Computed values

Compound	Space group	Theory	Result
hexagonal scandium nickel germanide (ScNi₃Ge₂)	P6₃/mmc, no. 194	r2SCAN	Sc 3d partial density of states at the Fermi level per eV per Sc atom 0.71; Ni 3d partial density of states at the Fermi level per eV per Ni atom 0.56; Ge 4s partial density of states at the Fermi level per eV per Ge atom 0.032; Ge 4p partial density of states at the Fermi level per eV per Ge atom 0.32
rhombohedral barium bismuth tantalum oxide (Ba₂BiTaO₆)	R3̄, no. 148	r2SCAN	bandgap pressure coefficient α_P -21.6 meV/GPa; theoretical slope of E_g versus the natural logarithm of volume 2.94 eV; theoretical hydrostatic deformation potential of the lowest direct gap (dE/d ln V) 2.95 eV; bulk modulus (K) 136 GPa
monoclinic Sr₄MgPd intermetallic	C2/c, no. 15	r2SCAN	formation energy from the elements -0.20 eV/atom
orthorhombic Ca₃Te₂Se	Immm, no. 71	r2SCAN+rVV10	energy offset between the first and second valence bands 0.09 eV